First-principles data

We ran AM05 on a thin film exposing the (001) face of CuAuSn (≈13 Å thick, Sn → Si substitution at the outermost Sn sites) and found that its work function is 4.67 eV.
We ran DFT (r2SCAN) on a (100)-oriented orthorhombic CaRuO₃ surface in Pnma (film thickness 11.1 Å) and found that its work function is 4.51 eV.